According to r2SCAN-D4//ωB97X-D3(BJ), the gas-phase dissociative electron attachment e⁻ + Ga(NH2)(NHtBu)2 → Ga(NHtBu)2 + NH2⁻ (remark: not checked against measurements) has a thermochemical reaction threshold ΔE(0 K) of 2.96 eV. At the ωB97M-V//ωB97X-D3(BJ) level, the gas-phase dissociative ionization e⁻ + WCl5(thf) → WCl4(thf)⁺ + Cl + 2 e⁻ (thf: tetrahydrofuran) (remark: not checked against measurements) shows a thermochemical reaction threshold ΔE(0 K) of 10.06 eV. At the PBE0-D3(BJ)//ωB97X-D3(BJ) level, the gas-phase dissociative electron attachment e⁻ + MnCp(CO)2(CNMe) → MnCp(CO)2⁻ + CNMe (CNMe: methyl isocyanide) (remark: not checked against measurements; the double hybrid and the other functionals disagree) shows a thermochemical reaction threshold ΔE(0 K) of 0.67 eV. According to CCSD(T)//ωB97X-D3(BJ), the gas-phase dissociative ionization e⁻ + HNsBu2 → CH3CH2CH(CH3)NHC(CH3)CH2CH3⁺ + H + 2 e⁻ (parent molecule: di-sec-butylamine) has a thermochemical reaction threshold ΔE(0 K) of 8.51 eV. At the ωB97M-V//ωB97X-D3(BJ) level, the gas-phase dissociative electron attachment e⁻ + Sc(NH2)(OEt)2 → Sc(NH2)(OEt) + OEt⁻ (remark: not checked against measurements) shows a thermochemical reaction threshold ΔE(0 K) of 3.42 eV. At the CCSD(T)//ωB97X-D3(BJ) level, the gas-phase dissociative ionization e⁻ + LaCl3(NCMe) → LaCl2(NCMe) + Cl⁺ + 2 e⁻ (NCMe: acetonitrile) (remark: not checked against measurements) shows a thermochemical reaction threshold ΔE(0 K) of 18.02 eV. At the B2GP-PLYP-D3(BJ)//ωB97X-D3(BJ) level, the gas-phase dissociative electron attachment e⁻ + ZrH(iPr)3 → ZrH(iPr)2 + iPr⁻ (remark: not checked against measurements) shows a thermochemical reaction threshold ΔE(0 K) of 3.16 eV. At the r2SCAN-D4//ωB97X-D3(BJ) level, the gas-phase dissociative ionization e⁻ + MnCp(C2Me2)(CO) → MnCp(C2Me2)⁺ + CO + 2 e⁻ (C2Me2: 2-butyne) (remark: not checked against measurements; a ground state's spin is unsure) shows a thermochemical reaction threshold ΔE(0 K) of 7.26 eV.